Computed values

Crystal & Space group & System & Theory & Remark & Result \\
\hline
MnPd5S & #123 & Co_{Mn}, 1/4 substitution & HSE06 & - & net spin moment of the cell 18.05 μB; largest spin moment on one atom 4.433 μB \\
Zr3Ti3SiAs2 & #189 & - & MACE-MPA-0 (machine-learned potential) & - & formation energy -0.95 eV per atom \\
Hf3Rh2PdAl3 & #157 & Rh_{Al} (q = 0), 27-atom host supercell & HSE12s & - & density of states within about 0.4 eV of the Fermi level 0.460 states/eV per atom \\
BeCdSSe & #156 & - & PET-OMAD-S (machine-learned potential) & without LO-TO splitting & highest zone-center phonon 516 cm⁻¹ \\